hexagonal MoP in P-6m2, No. 187, Zn impurity, rich limits set by the pure elements or spontaneous vacancies, ignoring other compounds | DFT (r2SCAN) (remark: this method missed its lab check; this route is in doubt) | Q (V_Mo mechanism, equilibrium, Mo-rich, from the most stable site): 7.90 eV | activation energy for Mo-vacancy-mediated diffusion at equilibrium under P-rich conditions, referenced to the most stable site: 4.47 eV